With DFT (r2SCAN), we obtain for Al4Cu12Ge3S20Si (space group P1) a pressure derivative of the average refractive index (dn/dP) of -10.41 10⁻³ per GPa, a largest stress-optical coefficient of 37.07 per TPa, a maximum acousto-optical figure of merit n⁶p²/(ρv³) for longitudinal sound waves of 47.10 10⁻¹⁵ s³/kg and a largest Brillouin scattering figure of merit n⁷p²/ρv of 294.8 10⁻⁹ m² s/kg. With r²SCAN+rVV10, we obtain for BaO7PbV2 (space group Pc) a pressure derivative of the average refractive index (dn/dP) of 17.12 10⁻³ per GPa, a largest stress-optical coefficient of 13.94 per TPa, a maximum acousto-optical figure of merit n⁶p²/(ρv³) for longitudinal sound waves of 16.49 10⁻¹⁵ s³/kg and a largest Brillouin scattering figure of merit n⁷p²/ρv of 450 10⁻⁹ m² s/kg. Calculations on RbVCl6 (space group C2/c) with r²SCAN+rVV10 yield a pressure derivative of the average refractive index (dn/dP) of 127.57 10⁻³ per GPa, a largest stress-optical coefficient of 168.8 per TPa, a maximum acousto-optical figure of merit n⁶p²/(ρv³) for longitudinal sound waves of 936.19 10⁻¹⁵ s³/kg and a largest Brillouin scattering figure of merit n⁷p²/ρv of 7245 10⁻⁹ m² s/kg. With r²SCAN+rVV10, we obtain for As6Cs3P (space group P41) a pressure derivative of the average refractive index (dn/dP) of 92.80 10⁻³ per GPa, a largest stress-optical coefficient of 92.73 per TPa, a maximum acousto-optical figure of merit n⁶p²/(ρv³) for longitudinal sound waves of 269.80 10⁻¹⁵ s³/kg and a largest Brillouin scattering figure of merit n⁷p²/ρv of 1505.7 10⁻⁹ m² s/kg. Calculations on KTmSe2 (space group R-3m) with r²SCAN+rVV10 yield a pressure derivative of the average refractive index (dn/dP) of 13.65 10⁻³ per GPa, a largest stress-optical coefficient of 8.83 per TPa, a maximum acousto-optical figure of merit n⁶p²/(ρv³) for longitudinal sound waves of 8.13 10⁻¹⁵ s³/kg and a largest Brillouin scattering figure of merit n⁷p²/ρv of 252 10⁻⁹ m² s/kg. Calculations on LaS2Tl (space group R-3m) with r²SCAN+rVV10 yield a pressure derivative of the average refractive index (dn/dP) of 23.08 10⁻³ per GPa, a largest stress-optical coefficient of 35.43 per TPa, a maximum acousto-optical figure of merit n⁶p²/(ρv³) for longitudinal sound waves of 57.30 10⁻¹⁵ s³/kg and a largest Brillouin scattering figure of merit n⁷p²/ρv of 1690.2 10⁻⁹ m² s/kg. Calculations on Nd3Al5O12 (space group Ia-3d) with DFT (r2SCAN) yield a pressure derivative of the average refractive index (dn/dP) of 0.07 10⁻³ per GPa, a largest stress-optical coefficient of 1.80 per TPa, a maximum acousto-optical figure of merit n⁶p²/(ρv³) for longitudinal sound waves of 0.08 10⁻¹⁵ s³/kg and a largest Brillouin scattering figure of merit n⁷p²/ρv of 6.2 10⁻⁹ m² s/kg. With r²SCAN+rVV10, we obtain for Ba2S4Si (space group Pnma) a pressure derivative of the average refractive index (dn/dP) of 21.73 10⁻³ per GPa, a largest stress-optical coefficient of 24.36 per TPa, a maximum acousto-optical figure of merit n⁶p²/(ρv³) for longitudinal sound waves of 41.16 10⁻¹⁵ s³/kg and a largest Brillouin scattering figure of merit n⁷p²/ρv of 663 10⁻⁹ m² s/kg. With r²SCAN+rVV10, we obtain for InSe (space group Pbca) a pressure derivative of the average refractive index (dn/dP) of 227.89 10⁻³ per GPa, a largest stress-optical coefficient of 198.71 per TPa, a maximum acousto-optical figure of merit n⁶p²/(ρv³) for longitudinal sound waves of 2079.3 10⁻¹⁵ s³/kg and a largest Brillouin scattering figure of merit n⁷p²/ρv of 11041.6 10⁻⁹ m² s/kg.